Calculated properties

formula & symmetry & system & theory & remark & equilibrium Ea for Si-vacancy-assisted diffusion from the ground-state site, W-rich [eV] & equilibrium Ea for Si-vacancy-assisted diffusion from the ground-state site, Si-rich [eV] \\
\hline
WSi2 & #139 & indium impurity atoms dissolved, rich limits set by the pure elements or spontaneous vacancies, ignoring other compounds & optB86b-vdW on r2SCAN geometries & the same calculation in r2SCAN missed its lab check; may not be converged with the cell's size; this route is in doubt & 2.09 & 2.55 \\